According to r²SCAN+rVV10, atomic Cl adsorbed on amorphous Si3N4 with 4.3 F and 4.3 NH per nm² (adsorbate density 0.86 nm^-2) (remark: one small patch, and a learned potential made the glass; the surface is metastable, as it has a lower form; a bond of the surface opens) has a closest bonding distance of adsorbate Cl to surface Si of 2.04 angstrom.
At the transition-state theory on rev-vdW-DF2//r²SCAN+rVV10 level, the reaction pyrrole → C4H4N* + H* (by C-H scission) on bare W(110) (1.13 nm² cell, gas at 10 Pa) (remark: this method missed its lab check on sticking probabilities; assumes that the H is carried off) shows a log10 of the net turnover frequency in s⁻¹ at 150 °C, neglecting competing reactions of 4.4, a log10 of the net turnover frequency in s⁻¹ at 250 °C, neglecting competing reactions of 4.4, a log10 of the net turnover frequency in s⁻¹ at 350 °C, neglecting competing reactions of 4.4 and a log10 of the net turnover frequency in s⁻¹ at 450 °C, neglecting competing reactions of 4.4.
According to LAK on r²SCAN geometries, an O atom (bonded to 1 In and 3 Zn at 2.00 to 2.23 Å) in InGaZnO₄ with an amorphous structure (quenched, defect-free, sample ID 6) (remark: such values missed their lab check; a learned potential made the glass) has a ¹⁷O C_Q of 2.78 MHz.
According to PBEsol ΔSCF on r²SCAN geometries, a nearest-neighbor V_{Ti}–Hᵢ pair in rutile (TiO₂) (charge -3, atom: O with 1 H at 0.98 Å and 2 Ti at 1.97 to 2.01 Å, 1.0 Å from the defect) (remark: such values missed their lab check) has an O 1s core-level binding energy shift from the defect-free crystal of 0.99 eV.
At the LDA level, Ca-doped rutile TiO₂ with 2 Ca replacing Ti and 2 O vacancies per 8 formula units (lowest arrangement found, stress-free, space group Amm2, the ideal rutile cell's axes a ≤ b, single domain at 0 K and fixed strain) (remark: the same calculation in r2SCAN+rVV10 missed its lab check; the rutile cell is probably only metastable; the rutile cell is partly reconstructed; its symmetry isn't settled; undoped rutile TiO2 comes out much too soft) shows a dielectric constant along c between fields of ±1 MV/cm of 26.0, an induced polarisation along the c axis at 1 MV/cm of 2.21 μC cm⁻² and a charged energy density for a c-axis field of 1 MV/cm of 1.11 J/cm³.
According to PBEsol on HSE06 geometries, a nearest-neighbor C_{O}–C_{O} pair in monoclinic HfO₂ in P2₁/c (charge -1, spin 1/2, on the O site with 4 Hf at a mean 2.20 Å and the O site with 3 Hf at a mean 2.08 Å, about C1 symmetry, nucleus: O with 3 Hf at 2.02 to 2.14 Å, 2.97 Å from the atom with the most spin) has an a_iso(¹⁷O) of -3.32 MHz, an anisotropic ¹⁷O hyperfine coupling constant b (A∥ = a + 2b) of -3.38 MHz, a ¹⁷O quadrupole coupling constant of 0.38 MHz and a local spin population from Voronoi analysis of 0.029 electrons.
At the LAK on r²SCAN geometries level, an In atom (bonded to 5 O at 2.07 to 2.29 Å) (the lower in coupling of 2 such) in amorphous In-Ga-O with In:Ga = 3:1 (quenched, defect-free, sample ID 2) (remark: such values missed their lab check, which had only other elements; a learned potential made the glass) shows a ¹¹⁵In NQCC (C_Q) of -175 MHz.
At the PBEsol + Boltzmann transport with a constant mean free path level, Nb₃Te₄ in P6₃/m (r2SCAN-optimized geometry) (remark: not checked against measurements; without dispersion, so weakly bound layers or chains may lie too far apart) shows a relative resistivity change in a transverse magnetic field (orbital effect, averaged over three axes, B times mean free path of 100 T nm) of 1.2 %, a relative resistivity change in a transverse magnetic field (orbital effect, averaged over three axes, B times mean free path of 1000 T nm) of 42 %, a longitudinal orbital magnetoresistance Δρ/ρ at Bℓ = 100 T nm, averaged over three axes of 0.60 % and a longitudinal orbital magnetoresistance Δρ/ρ at Bℓ = 1000 T nm, averaged over three axes of 19 %.
At the transition-state theory on r²SCAN+rVV10 level, tetrakis(dimethylamido)hafnium adsorbed on a full inhibitor layer of ethanol (bound by EtOH + OH* → C2H5O* + H2O; 5.4 per nm²) on a-Al₂O₃ slab with 7.2 surface OH per nm² (1.11 nm² periodic slab model) (remark: not checked against measurements; one patch of a glass that a learned potential made; the slab has a lower form; with estimated vibrations) shows an Arrhenius desorption activation energy of the intact molecule at 250 °C of 0.70 eV, a log10(A_des / s⁻¹) for molecular desorption at 250 °C of 19.1, a log10 of the rate constant for non-dissociative desorption in s⁻¹ at 150 °C of 10.7 and a log10 of the rate constant for non-dissociative desorption in s⁻¹ at 250 °C of 12.3.
At the rev-vdW-DF2 with HSE06 band edges level, the W_{Cd} defect in wurtzite CdS (μ_i = μ_i(pure element) for every species) (remark: not checked against measurements) shows a formation energy (E_F = E_g/2) of 2.49 eV and a thermodynamically stable charge state at E_F = E_VBM + E_g/2 of 2 e.
At the detailed balance with unit sticking on r²SCAN+rVV10//rev-vdW-DF2 level, CO* on Al-terminated Al₃Ti(110) (remark: the same calculation in rev-vdW-DF2 missed its lab check on binding energies) shows a log10 of the rate constant for desorption in s⁻¹ at 200 °C of 2.6, a log10 of the rate constant for desorption in s⁻¹ at 300 °C of 4.8 and a log10 of the rate constant for desorption in s⁻¹ at 400 °C of 6.4.
According to rev-vdW-DF2, Ni(CO) adsorbed on Ni/Si-terminated NiSi(111) has a q_Bader(ads) of -0.31 e, a ΔΦ upon adsorption (1 adsorbate per 1.16 nm²) of 0.14 eV and a highest harmonic wavenumber of the adsorbate of 2021 cm⁻¹.
At the LDA level, anatase TiO2 with 2 Sc for Ti and 1 W for Ti in 8 formula units (lowest arrangement found, stress-free) (remark: the same calculation in r2SCAN+rVV10 missed its lab check; these methods wrongly put other TiO2 phases below rutile) shows an energy difference ΔE relative to the rutile structure of -19.9 meV per formula unit.
At the LAK on r²SCAN geometries level, a Ga atom (bonded to 6 O; 2.67 Å from the defect) at interstitial H (charge +1; as a hydroxyl; nearest metals Ga at 2.5 Å, Ga at 2.7 Å, Ga at 2.8 Å, Ga at 2.8 Å and Ga at 2.8 Å) in Ga₂O₃ with an amorphous structure (remark: such values missed their lab check; a learned potential made the glass) shows a ⁷¹Ga C_Q of -13.2 MHz.
At the r²SCAN+rVV10//rev-vdW-DF2 level, the decomposition of surface-bound Al(CH₃)Cl₂ to surface-bound Al(CH₃)Cl and chlorine adatom on Mo(321) (remark: this method puts whole depositions too far uphill) shows a reaction energy at infinite separation of the adsorbed species of -0.65 eV.
At the ωB97X-D3(BJ) level, gaseous Rh(Me-amd)(CO) (name: carbonyl(N,N'-dimethylacetamidinato)rhodium) shows a Hirshfeld charge q(Rh) of 0.21 e, a Hirshfeld charge on the N,N'-dimethylacetamidinato ligand of -0.09 e and a Hirshfeld charge of the carbonyl ligand of -0.12 e.
According to HSE06 on r²SCAN geometries, the 84 O atoms in amorphous In-Ga-Zn oxide (In:Ga:Zn = 1:3:6) (defect-free, quenched sample 4) (remark: such values missed their lab check; a learned potential made the glass) has a mean absolute C_Q(¹⁷O) (all sites) of 3.62 MHz, an average absolute nuclear quadrupole coupling constant (C_Q) of ¹⁷O for the 32 sites with 3-fold metal coordination of 5.03 MHz and an average absolute nuclear quadrupole coupling constant (C_Q) of ¹⁷O for the 52 sites with 4-fold metal coordination of 2.75 MHz.
At the RPBE//PBE0-D3(BJ) level, the gas-phase reaction Ni(acac)2 → Ni(CH3C(O)CHCO)(acac) + CH3 (acac: acetylacetonate) (remark: not checked against measurements; a ground state's spin is unsure) shows an enthalpy change for the reaction at 298 K of 255.1 kJ mol⁻¹.
At the r²SCAN level, Ta-site Ag at the energy barrier top for 1/2[11̄1] shear on (110) in Ta in Im3̄m (remark: not checked against measurements) shows a segregation energy at the site closest to the fault plane (negative = bound) of 0.033 eV and a change in fault energy per 1% of sites, estimated for a dilute random solid solution of 7.6 mJ/m².
According to B2GP-PLYP-D3(BJ)//ωB97X-D3(BJ), the electron-induced dipolar dissociation of gaseous AlH(AsH₃) into H⁻ and Al(AsH₃)⁺ (remark: not checked against measurements; the neutral has a lower form) has a minimum energy thermochemically required for the reaction at 0 K of 7.74 eV.
At the PBEsol on r²SCAN+rVV10 geometries level, a Pca2_1 ZrO₂ (001) slab in vacuum (6 cation layers) (1 adsorbed H₂O per face in a 27 Å² cell, negative face given 1 H⁺ taken from the positive face, polar direction c) (remark: not checked against measurements) shows a surface energy σ (mean of both faces, relative to the crystal and free H2O at 0 K) of 0.6 J m⁻², a total energy referenced to the bulk monoclinic (P21/c) crystal and isolated H₂O molecules at T = 0 K of 228.0 meV per cation and a bulk energy difference ΔE, parent phase minus monoclinic (P21/c) phase of 52.3 meV per cation.
According to PBE0-D3(BJ)//ωB97X-D3(BJ), the entrance complex for the TiCl₃ + SiCl₄ abstraction channel of the gas-phase TiCl₄ + SiCl₃ reaction (doublet spin state) (remark: not checked against measurements) has a relative enthalpy ΔH at 298 K (isolated reactants taken as zero) of -21.8 kJ mol⁻¹.
At the HSE06-D3(BJ)//r²SCAN+rVV10 level, the reaction SiH2Cl2(g) → SiH2Cl* + Cl* (dissociative adsorption; SiH2Cl goes to the Sn atom and Cl to the Si atom) at the two atoms of one dimer (bare Si and bare Sn) on otherwise H-covered Si(001) with a (2×1) reconstruction (2.36 nm² simulation cell) (remark: not checked against measurements) shows an energy of adsorption before reaction, with negative values for bound states of -0.54 eV and a ΔE_rxn from the separated reactants to the product of -1.98 eV.
At the harmonic transition-state theory on r²SCAN+rVV10//rev-vdW-DF2 level, the transfer of one hydrogen atom from N₂H₄* to the surface, leaving NH₂NH*, on Ru(0001) initially covered with 1.3 Cp rings/nm² (periodic surface cell of 1.59 square nanometres) (remark: the same calculation in rev-vdW-DF2 missed its lab check on clean surfaces' barriers) shows a log10 of the forward rate constant in s⁻¹ at 200 °C of 5.4, a log10 of the forward rate constant in s⁻¹ at 300 °C of 6.8, a log10 of the forward rate constant in s⁻¹ at 400 °C of 7.8 and a log10 of the backward rate constant in site⁻¹ s⁻¹ at 300 °C and unit coverages of -1.4.